Computed values

With CCSD(T)//ωB97X-D3(BJ), we obtain for the gas-phase dissociation PMe2Ph → PMePh + CH3 (remark: not checked against measurements) a 0 K bond dissociation energy of 2.95 eV. With ωB97M-V//r²SCAN+rVV10, we obtain for XeF2 adsorbed on GaN(0001), with OH on three in four of the top Ga atoms and H2O on the rest (coverage 0.95 per nm², intact) (remark: not checked against measurements; the slab has an unscreened polarization field; the surface is metastable, as it has a lower form; at best metastable, as a reacted form is lower in r2SCAN+rVV10) an adsorption energy E_ads (negative = exothermic) of -0.43 eV. Calculations on the reaction TiI4(g) + 4 SiH2Cl2(g) → TiSi2(s) + SiCl2(g) + SiI2(g) + 6 HCl(g) + 2 HI(g) with ωB97M-V with measured sublimation enthalpies and rev-vdW-DF2's formation energy of the solid (remark: this method missed its lab check) yield a reaction enthalpy ΔH at T = 298 K of 7.47 eV. Calculations on Br trapped at a vacancy of Si in Mo3Si [Pm-3n] with PBEsol on rescaled r²SCAN geometries (remark: not checked against measurements; the small cell strains the interstitial, raising its energy) yield a base-10 logarithm of the number of vacancies per host atom needed to bind half of the bromine atoms at 100 °C of -112.9, a base-10 logarithm of the number of vacancies per host atom needed to bind half of the bromine atoms at 400 °C of -63.0 and a base-10 logarithm of the number of vacancies per host atom needed to bind half of the bromine atoms at 800 °C of -39.8. With HSE06 ΔSCF on r²SCAN+rVV10 geometries, we obtain for an O atom (in CO; bonded to C) of reacted CO (inserted into a surface Si-N bond) on amorphous Si3N4 with 4.3 F and 4.3 NH per nm² (coverage 0.86 per nm²) (remark: not checked against measurements; one small patch, and a learned potential made the glass; the surface is metastable, as it has a lower form; other products may be lower) an O 1s XPS chemical shift referenced to the O atom bonded to C in the free CO molecule of -6.70 eV. Calculations on an O atom (neighbours Zn at 1.94 Å (which has 3 O), Zn at 1.96 Å (4 O), Zn at 2.01 Å (4 O), Zn at 2.03 Å (4 O); 2.75 Å from the defect) at an O vacancy holding one H (charge -1; as H on metal; the missing O was bonded to 5 Zn; nearest metals Zn at 2.0 Å, Zn at 2.0 Å, Zn at 2.2 Å, Zn at 2.4 Å and Zn at 2.5 Å) in amorphous gallium zinc oxide with an atomic Ga:Zn ratio of 1:5 with LAK on r²SCAN geometries (remark: such values missed their lab check; a learned potential made the glass; it may ionize in a larger cell; metals trap two of the electrons, and in HSE06 such forms are almost never as stable as charge +1) yield a ¹⁷O quadrupolar coupling constant C_Q of -3.07 MHz and an electric-field-gradient (EFG) asymmetry η of 0.51. Calculations on an O atom (bonded to 1 In and 2 Zn; 3.16 Å from the defect) at an O vacancy holding one H (charge +1; as H on metal; the missing O was bonded to 3 In and 1 Zn; nearest metals In at 2.0 Å, Zn at 2.2 Å, In at 2.2 Å, In at 2.7 Å and Zn at 3.3 Å) in amorphous indium zinc oxide with an atomic In:Zn ratio of 2:1 with HSE06 on r²SCAN geometries (remark: such values missed their lab check; a learned potential made the glass) yield a ¹⁷O quadrupolar coupling constant C_Q of -2.08 MHz. Calculations on a Ga atom (bonded to 5 O; to 4 O without the defect; 3.47 Å from the defect) at an O vacancy holding one H (charge -1; as H on metal; the missing O was bonded to 3 Ga; nearest metals Ga at 1.8 Å, Ga at 1.8 Å, Ga at 1.9 Å, Zn at 3.6 Å and Ga at 3.6 Å) in amorphous gallium zinc oxide with an atomic Ga:Zn ratio of 5:1 with r²SCAN (remark: such values missed their lab check; a learned potential made the glass; metals trap two of the electrons) yield a ⁷¹Ga quadrupole coupling constant (C_Q) of -8.8 MHz and an electric-field-gradient (EFG) asymmetry η of 0.71. With HSE, we obtain for interstitial H (charge 0; as H on metal; nearest metals Zn at 1.6 Å, Zn at 1.7 Å, Zn at 2.8 Å, In at 2.9 Å and Zn at 3.4 Å) in amorphous indium zinc oxide with an atomic In:Zn ratio of 1:3 (remark: not checked against measurements; a learned potential made the glass; the structure isn't a minimum in HSE06) an energy relative to the mean of the two neighbouring charge states, positive if this form is never stable, counting only the hydride at -1 of 2.18 eV. With DD-PBE0 on HSE06 geometries, we obtain for Mo(Ti) in rutile titanium dioxide (charge -1, spin 3/2, about D2h symmetry, nucleus: Ti with 6 O at 1.92 to 2.00 Å, 3.56 Å from the atom with the most spin, mean of 4 alike) (remark: not checked against measurements) a CQ(⁴⁷Ti) of -11.2 MHz. Calculations on Pbcn-phase HfO₂ with Sc substituting 6.25% of the cations, compensated by O vacancies at 1.56% of O sites (epitaxially strained to the (001) plane of the polar phase at -1% biaxial strain, in its own lowest-energy orientation, single Hf₃₀Sc₂O₆₃ SQS) with r²SCAN+rVV10 (remark: not checked against measurements) yield a shortest pseudocubic lattice parameter of 4.969 angstrom, an intermediate pseudocubic lattice constant of 5.172 angstrom and a long-axis lattice parameter of the pseudocubic cell of 5.630 angstrom. With DD-PBE0 on HSE06 geometries, we obtain for Co(Zr) in monoclinic zirconium dioxide [P2₁/c] (charge -1, spin 2, about C1 symmetry, nucleus: O with 3 Zr at 2.12 to 2.25 Å and 1 Co at 2.30 Å, 2.3 Å from the atom with the most spin) a Fermi contact hyperfine coupling a_iso of ¹⁷O of -7.31 MHz, an anisotropic ¹⁷O hyperfine coupling constant b (A∥ = a + 2b) of -2.54 MHz, a ¹⁷O quadrupolar coupling constant CQ of -1.05 MHz and a net unpaired spin inside the atomic Voronoi polyhedron of 0.051 electrons. Calculations on the band of the Al-O stretch of OH bonded to Al (mixed with the bend of OH bonded to Al; the 2nd highest in wavenumber of 3 such; one mode per cell) on amorphous Al₂O₃ with 7.2 OH/nm² (1.1 nm² surface cell) with GGA-PBEsol (remark: not checked against measurements; one small patch, and a learned potential made the glass) yield a surface-normal component of the infrared intensity per cell of 0.6 km/mol. Calculations on an In atom (bonded to 6 O; 3.74 Å from the defect) at an O vacancy holding one H (charge +1; as H on metal; the missing O was bonded to 2 Ga and 1 Zn; nearest metals Ga at 1.7 Å, Zn at 2.1 Å, Ga at 2.8 Å, Zn at 2.9 Å and In at 3.4 Å) in amorphous InGaZnO_x (In/Ga/Zn molar ratio 2/1/2) with LAK on r²SCAN geometries (remark: such values missed their lab check, which had only other elements; a learned potential made the glass; includes a lasting rearrangement of the glass) yield a ¹¹⁵In C_Q of -133 MHz. Calculations on CoAl [Pm-3m] (in compression along [111], other stresses relaxed) with GGA-PBEsol yield a compressive true stress σ_true at 12% compressive strain of 75.7 GPa, a compressive true stress σ_true at 14% compressive strain of 96.6 GPa and a compressive true stress σ_true at 16% compressive strain of 120.5 GPa. Calculations on Cl(Si) in diamond cubic silicon [Fd-3m] (charge 0, spin 1/2, about C1 symmetry, nucleus: Si with 4 Si at 2.35 to 2.36 Å, 3.65 Å from the atom with the most spin) with HSE (remark: may be spin-contaminated; the isotropic part lacks core polarization) yield an isotropic part of the ²⁹Si hyperfine tensor of -33.3 MHz and an anisotropic HF interaction constant b for ²⁹Si (defined by A∥ = a + 2b) of -2.76 MHz. Calculations on an O atom (bonded to 4 In; 3.50 Å from the defect) at an O vacancy (charge 0; the missing O was bonded to 1 In and 2 Ga; nearest metals Ga at 1.1 Å, Ga at 1.7 Å, In at 2.6 Å, In at 3.0 Å and Zn at 3.3 Å) in amorphous InGaZnO_x (In/Ga/Zn molar ratio 2/1/1) with HSE06 on r²SCAN geometries (remark: such values missed their lab check; a learned potential made the glass; the sign means little, as η is near 1) yield a ¹⁷O quadrupolar coupling constant C_Q of 2.13 MHz. With GGA-PBEsol, we obtain for tin atoms randomly occupying silicon lattice sites in cobalt disilicide (CoSi₂) [Fm-3m] (concentration 9% on the silicon sublattice, 5.8 per 100 sites overall) a N(EF) of 0.34 states/(eV atom). With RPBE, we obtain for platinum cobalt oxide (PtCoO₂) [R-3m] (delafossite structure, in shear on (0001) along [01-10], other stresses relaxed) (remark: not checked against measurements) a critical engineering shear strain at the stress peak of 35 %. Calculations on F on O's site next to Y on Ge's site in alpha-quartz GeO2 [P3121] (charge +1, spin 1/2, about C1 symmetry, nucleus: Ge with 4 O at 1.73 to 1.80 Å, 1.8 Å from the atom with the most spin) with DD-PBE0 on HSE06 geometries (remark: the isotropic part lacks core polarization) yield an a_iso(⁷³Ge) of 22.2 MHz and a ⁷³Ge anisotropic hf coupling A_aniso (A∥ = A_iso + 2A_aniso) of 0.54 MHz. With r²SCAN, we obtain for an O atom (bonded to 3 Ga; 2.89 Å from the defect) (the lower in coupling of 2 such) at an O vacancy holding one H (charge +1; as H on metal; the missing O was bonded to 3 Ga; nearest metals Ga at 1.7 Å, Ga at 1.9 Å, Ga at 2.8 Å, Ga at 2.9 Å and Ga at 3.2 Å) in Ga₂O₃ (amorphous) (remark: such values missed their lab check; a learned potential made the glass) a ¹⁷O quadrupolar coupling constant C_Q of 4.97 MHz and an electric-field-gradient (EFG) asymmetry η of 0.37. With LAK on r²SCAN geometries, we obtain for an O atom (bonded to 3 Ga; 2.45 Å from the defect) at interstitial H (charge -1; as H on metal; nearest metals Ga at 1.6 Å, Ga at 1.9 Å, Ga at 2.6 Å, Ga at 2.9 Å and Ga at 3.0 Å) in amorphous In-Ga oxide (In:Ga = 1:5) (remark: such values missed their lab check; a learned potential made the glass; usually not the lowest form at this charge) a ¹⁷O quadrupolar coupling constant C_Q of 5.93 MHz. With r²SCAN+rVV10, we obtain for a parallel bilayer of WSi2N4 sliding from AbBcBbA BcCaCcB to AbBcBbA CaAbAaC stacking (at +4% biaxial strain, sites lettered from the bottom, anions in capitals) (remark: not checked against measurements) a peak shear stress between the layers of 640 MPa, a 2D elastic tensor component C11 of one layer of 461.5 N/m and a 2D elastic tensor component C12 of one layer of 96.3 N/m. With HSE06 ΔSCF on r²SCAN geometries, we obtain for an O atom (neighbours Zn at 1.89 Å (which has 4 O), Zn at 1.94 Å (3 O), In at 2.05 Å (4 O), Zn at 2.33 Å (5 O); 3.89 Å from the defect) at an O vacancy with one H 2.7 Å away (charge -1; as H on metal; the missing O was bonded to 1 In and 3 Zn; the metals nearest to the vacant site are In at 1.4 Å, Zn at 2.2 Å, Zn at 2.4 Å, Zn at 3.0 Å and In at 3.2 Å) in InGaZnO₄ (amorphous) (remark: not checked against measurements; a learned potential made the glass; metals trap two of the electrons, and in HSE06 such forms are almost never as stable as charge +1; includes a lasting rearrangement of the glass; without the cell's charged background, about 0.2 eV higher per unit of positive charge) a XPS chemical shift ΔEb of the O 1s level relative to its mean in the defect-free film of -0.84 eV.